Compound, System, Theory, Remark, Harmonic wavenumber [cm-1], Harmonic wavenumber with D in place of H [cm-1]
(101)-oriented alpha-cristobalite SiO2 with 4.9 Q3 Si-OH surface sites per nm², "band of the O-H stretch of hydrogen-bonded OH bonded to Si (one mode per cell) at the reacting site after the step O-HfCl3* + H2S → O-HfCl2(SH)* + HCl (earlier: HfCl4 binds at O-H and loses Cl as HCl), 1.6 nm² cell", r2SCAN+rVV10, such values missed their lab check in r2SCAN+rVV10; the product may have lower forms, 3396, 2476